{"compound": "lead zirconium oxide (PbZrO3)", "space_group": "Amm2", "method": "PBEsol", "energy per atom referenced to the Pm-3m structure [meV atom⁻¹]": -52.11}
{"compound": "macedonite (PbTiO3)", "method": "SevenNet-l3i5+D3(BJ) (machine-learned potential)", "energy per atom referenced to the Pm-3m structure [meV atom⁻¹]": -17.95}